When Al on C's site in 3C-SiC (F-43m) (charge +1, 2 unpaired electrons) is calculated with HSE06 (partly with r2SCAN force constants) + T-matrix (remark: not checked against measurements; the defect's scattering is probably a little low; a weak resonance can come from the cell's size; leaves out scattering by the defect's spin or reorientation; rough, as its electronic state depends on the k-points), the resonant phonon-scattering frequency is 4.8 THz.